According to DFT (LDA), a (1 1 0) slab of SnIn [I4_1/amd, No. 141] (5.1 Å slab) (remark: doubtful: it includes the strain energy of another functional's geometry) has a specific surface energy of 0.59 J/m2.